compound & space group & case & theory & remark & ⁶⁹Ga A-tensor eigenvalue of least magnitude [MHz] & gallium-69 hyperfine parameter along the principal axis of second-strongest coupling [MHz] & largest-magnitude principal value of the ⁶⁹Ga hyperfine tensor [MHz] \\
\hline
wurtzite GaN & P6$_3$mc & substitutional germanium on the nitrogen site, charge +2, spin 3/2, about C3v symmetry, nucleus: Ga with 4 N at 1.95 to 1.96 Å, 3.31 Å from the atom with the most spin & HSE06 & the isotropic part lacks core polarization & -7.44 & -7.49 & -7.49 \\